Within PBEsol on r2SCAN+rVV10 geometries, a vacuum-separated Hf0.5Zr0.5O2 (110) slab containing 8 cation planes and constructed from the non-centrosymmetric orthorhombic structure (space group Pca2_1) (polar axis: c, ordering: alternate Hf/Zr planes, surface substitution: O → NH, count on each face: 1 per 37 Å² cell) (remark: not checked against measurements) is found to have a surface energy σ (mean of both faces, relative to the crystal and free NH3 and H2O at 0 K) of 2.06 J/m^2, an E_rel w.r.t. bulk monoclinic P21/c, NH3(g) and H2O(g) at 0 K of 646.8 meV per cation, a parent-crystal ΔE vs. bulk monoclinic (P21/c) of 55.8 meV per cation and a ΔE_rxn of the bare slab with NH3, evolving H2O, per O exchanged for NH (negative if exothermic) of 1.072 eV.
a free-standing HfO2 slab (parent phase: antipolar orthorhombic Pbca, orientation: (010), cation layers: 6) (indexed with a = 10.0 Å, b = 5.2 Å, c = 5.0 Å, clean slab biaxially strained by +1.5%) was studied in PBEsol on r2SCAN+rVV10 geometries (remark: not checked against measurements), where its surface energy σ (mean of both faces, relative to the equally strained crystal) equals 1.64 J/m^2, its energy difference ΔE relative to the undeformed monoclinic (P21/c) bulk crystal equals 503.4 meV per cation, its E_bulk(parent crystal, same strain) − E_bulk(monoclinic P21/c, unstrained) equals 60.6 meV per cation and its magnitude of the vacuum-level step across the film equals 0.00 eV.